First-principles data

| Compound | Symmetry | Method | Result |
|---|---|---|---|
| Th4Sb2AsP | P2/m | r2SCAN+rVV10 | ħω_p (intraband, unscreened) 2.68 eV; minimum unscreened plasma energy over polarizations 1.75 eV; energy of the lowest-lying plasmon 15.56 eV; solar absorptance of an opaque sample 54 %; visible transmittance T_vis at a film thickness of 10 nm 48 %; bandwidth of hyperbolic dispersion 0.28 eV |
| GaVBr4 | C2/m | r2SCAN+U+rVV10 | magnetic moment 0.00 μ_B/atom |
| Bi3ScCr2O12 | C2/c | r2SCAN | volume per atom 13.8 Å³/atom |
| hexagonal Pd2Ge | P-62m | r2SCAN | DOS(EF) 0.21 per eV per atom |
| RbKMnBr4 | P21/m | r2SCAN+U+rVV10 | convex hull distance ΔE_hull 28 meV/atom; calculated density 3.43 g/cc |
| Ca2PaN3 | Immm | HSE06 | calculated minimum direct band gap 2.38 eV; calculated fundamental gap including spin–orbit effects 2.15 eV; calculated smallest direct gap including spin–orbit coupling (SOC) 2.15 eV |
| CsInPu2Cl8 | P2/m | r2SCAN+U | magnetic moment 0.00 μ_B/atom |
| PbNpZrO6 | P-31c | r2SCAN | in-plane electron effective mass m*ab 13 m₀; me*[001] 18 m₀ |
| Sr2Rh4IrSn3 | P-4m2 | r2SCAN | mean atoms-in-molecules (AIM) charge on Sr 1.42 e; mean atoms-in-molecules (AIM) charge on Rh -0.78 e; mean atoms-in-molecules (AIM) charge on Ir -0.64 e; mean atoms-in-molecules (AIM) charge on Sn 0.30 e |
| Nb2Ni3Al | P63/mmc | r2SCAN | DOS(EF) 0.94 per eV per atom |
| NbFe4Si2 | P42/mnm | r2SCAN | electric field gradient (EFG) Vzz at niobium nuclei 6.11 ×10²¹ V/m²; ηQ(Nb) 0.82; abs(CQ) for Nb 47.3 MHz; highest nuclear quadrupole resonance frequency of niobium 7.43 MHz; electric field gradient (EFG) Vzz at iron nuclei 4.18 ×10²¹ V/m²; ηQ(Fe) 0.76 |
| Tl2GeI2Cl2 | I4/mmm | r2SCAN+rVV10 | energy offset between the first and second valence bands 1.83 eV |
| Rb3U3SnSe8 | R-3m | r2SCAN+rVV10 | transport spin polarisation 100 % |
| Zr2Ni9In | P4/mmm | r2SCAN | Zr 4d partial density of states at the Fermi level per eV per Zr atom 0.15; Ni 3d partial density of states at the Fermi level per eV per Ni atom 0.53; In 5s partial density of states at the Fermi level per eV per In atom 0.037; In 5p partial density of states at the Fermi level per eV per In atom 0.092 |
| CrFeGaC | P-3m1 | r2SCAN | volume per atom 11.3 Å³/atom |
| Sr2Pd4CuP3 | P-4m2 | r2SCAN | average volume of strontium atoms by Bader partitioning 17.1 Å3; average volume of palladium atoms by Bader partitioning 18.8 Å3; average volume of copper atoms by Bader partitioning 13.9 Å3; average volume of phosphorus atoms by Bader partitioning 18.8 Å3 |
| SrCoIn4 | Pmma | r2SCAN | cobalt 3d occupation number per atom 8.0; centroid of the occupied Co 3d PDOS (EF = 0) -1.37 eV; indium 5s occupation number per atom 1.2; centroid of the occupied In 5s PDOS (EF = 0) -5.40 eV; indium 5p occupation number per atom 2.2; centroid of the occupied In 5p PDOS (EF = 0) -2.91 eV |
| SrMg2Ga | P4/nmm | r2SCAN | σ_abs/V for a small spherical nanoparticle in water at λ = 400–700 nm 21 μm²/μm³; σ_abs/V for a small spherical nanoparticle in water at λ = 700–1350 nm 3.9 μm²/μm³ |
| AuGeTe | P21/c | r2SCAN+rVV10 | ε2 at 0.5 eV excluding the intraband (Drude) term 34; ε2 at 0.75 eV excluding the intraband (Drude) term 37; ε2 at 1 eV excluding the intraband (Drude) term 35; ε2 at 1.25 eV excluding the intraband (Drude) term 27; ε2 at 1.5 eV excluding the intraband (Drude) term 17; ε2 at 2 eV excluding the intraband (Drude) term 18 |
| EuGeSbO6 | P312 | r2SCAN | formation energy from the elements -2.16 eV atom⁻¹ |
| HfMnNi6 | P4/mmm | r2SCAN | plasma energy 3.53 eV; root-mean-square Fermi velocity 3.35 ×10⁵ m/s; ρ0 × λ 16.9 ×10⁻¹⁶ Ω m²; lowest plasma frequency ωp 2.34 eV; largest principal plasma frequency 3.99 eV; ρλ product along the best axis 13.9 ×10⁻¹⁶ Ω m² |
| K2RhPu3O12 | P1 | r2SCAN+U | mean atoms-in-molecules (AIM) charge on K 0.91 e; mean atoms-in-molecules (AIM) charge on Rh 1.62 e; mean atoms-in-molecules (AIM) charge on Pu 2.71 e; mean atoms-in-molecules (AIM) charge on O -0.96 e |
| Cs2LaPuSe4 | P2/m | r2SCAN+rVV10 shifted to the HSE06 gap | n∞ 2.20; ε_inf 4.83; refractive index at 589 nm 2.33; long-wavelength refractive-index anisotropy 0.133; Δn at 589 nm 0.206; threshold energy for direct absorption of 1 per micrometer 2.57 eV |
| C10H8Cl4CuN2 | P-1 | r2SCAN+rVV10 | average volume of nitrogen atoms by Bader partitioning 11.9 Å3; average volume of hydrogen atoms by Bader partitioning 6.1 Å3; average volume of copper atoms by Bader partitioning 11.2 Å3; average volume of carbon atoms by Bader partitioning 10.2 Å3; average volume of chlorine atoms by Bader partitioning 30.2 Å3 |